Computed values

When PtZrS₄ [Cm] is calculated with HSE06+D3(BJ), the heat of formation is -0.9 eV atom⁻¹.
When Hg₃NBr₃ [Pm] is calculated with DFT-HSE06, the heat of formation is -0.1 eV atom⁻¹.
When Sn₄PbTe₅ [R3̄m] is calculated with DFT (LDA), the heat of formation is -0.3 eV atom⁻¹.
We ran DFT-r2SCAN on In₂ScYN₄ [R3m] and found that its heat of formation is -1.0 eV atom⁻¹.
When CoNiSi2 [Pmc21] is calculated with DFT-HSE06, the heat of formation is -0.4 eV atom⁻¹.
We ran DFT-PBEsol on BiInK₂I₆ [R3] and found that its heat of formation is -1.0 eV atom⁻¹.
When ScLiTe₂ [P3m1] is calculated with TM, the heat of formation is -1.2 eV atom⁻¹.
When Hf2CuH2 [I4/mmm] is calculated with DFT-r2SCAN, the heat of formation is -0.4 eV atom⁻¹.
When Al₄InN₄As [R3m] is calculated with DFT-HSE06, the heat of formation is -0.7 eV atom⁻¹.
When ordered Rb₀.₅Na₀.₅ZnSb [P3̄m1] is calculated with DFT-PBEsol, the heat of formation is -0.3 eV atom⁻¹.
When Zn₃AuPt₂ [P4/mmm] is calculated with optB88-vdW, the heat of formation is -0.5 eV atom⁻¹.
When ordered CaCuSi₀.₅Ge₀.₅ [P6̄m2] is calculated with DFT (LDA), the heat of formation is -0.5 eV atom⁻¹.
When pilsenite (Bi₄Te₃) is calculated with DFT (LDA), the heat of formation is -0.2 eV atom⁻¹.
When CaMgSi2N4 [I-4] is calculated with DFT-r2SCAN, the heat of formation is -1.3 eV atom⁻¹.
When Al₄GeSb₂Te [I4̄2m] is calculated with DFT-r2SCAN, the heat of formation is -0.3 eV atom⁻¹.
We ran SevenNet-0 (machine-learned potential) on Ga₄Au₂Sc [R3̄m] (remark: doubtful: it relaxed to a cell whose proportions differ from the given one's by over 8%) and found that its heat of formation is -0.4 eV atom⁻¹.
We ran DFT-HSE06 on lithium platinate [C2/m] and found that its heat of formation is -1.4 eV atom⁻¹.
We ran r2SCAN+SOC on ordered Zn₀.₇₅Cd₀.₂₅Sn₂ [Pm3̄m] and found that its heat of formation is 0.2 eV atom⁻¹.
We ran DFT-r2SCAN on AlGa₅N₆ [C222] and found that its heat of formation is -0.8 eV atom⁻¹.
We ran PBEsol+D3(BJ) on ordered Hg₀.₅Zn₀.₅Te [P3m1] (remark: doubtful: it includes the strain energy of another functional's geometry) and found that its heat of formation is -0.1 eV atom⁻¹.
We ran DFT-r2SCAN on PdNb₃ [Pm3̄n] and found that its heat of formation is -0.2 eV atom⁻¹.
When Ta₂Se₅ [Cmmm] is calculated with DFT-HSE06, the heat of formation is -0.4 eV atom⁻¹.
When Ag₂B [P6₃/mmc] is calculated with DFT-HSE06, the heat of formation is 0.9 eV atom⁻¹.
We ran DFT-PBEsol on BiTlMgCl₆ [P312] and found that its heat of formation is -1.3 eV atom⁻¹.
We ran DFT (LDA) on isokite (MgCaPO₄F) (remark: doubtful: it includes the strain energy of another functional's geometry) and found that its heat of formation is -3.4 eV atom⁻¹.
We ran MS2 on SnNb₂SSe₅ [P3m1] (remark: doubtful: it includes the strain energy of another functional's geometry) and found that its heat of formation is -0.7 eV atom⁻¹.
When ordered Mg₀.₂₅Zn₀.₇₅Te [Pm] is calculated with DFT-r2SCAN, the heat of formation is -0.7 eV atom⁻¹.
When Ir₂ZrSc [Cmmm] is calculated with DFT-r2SCAN, the heat of formation is -1.0 eV atom⁻¹.
When Hf₂Hg₃Cs₂S₈ [P1̄] is calculated with DFT-r2SCAN, the heat of formation is -1.1 eV atom⁻¹.
We ran DFT-r2SCAN on In3B2As5 [I-4m2] and found that its heat of formation is 0.0 eV atom⁻¹.
When GaAlInAs₂Sb [Cm] is calculated with MACE-MPA-0 (machine-learned potential), the heat of formation is -0.2 eV atom⁻¹.
We ran DFT-HSE06 on Sc₂Si₃ [Fdd2] (remark: doubtful: it includes the strain energy of another functional's geometry) and found that its heat of formation is -0.6 eV atom⁻¹.